DFT results

compound, symmetry, functional, phonon-limited resistivity at 300 K along the best direction [μΩ cm], ratio of the highest to the lowest resistivity by direction, phonon-limited resistivity at 77 K by Ziman's formula [μΩ cm], rise of the phonon-limited resistivity with temperature at 300 K [% per K], Drude lifetime of the electrons at 300 K [fs], plasma energy in PBEsol [eV]
AlRhY, Pnma, PBEsol, 28.11, 4.40, 7.41, 0.358, 8.8, 3.61